HSE06+D3 run on Al2SnI4Br2 [P1] finished: energy of mixing from Al2SnI6 and Al2SnBr6 in the R3 structure = -0.603 meV/atom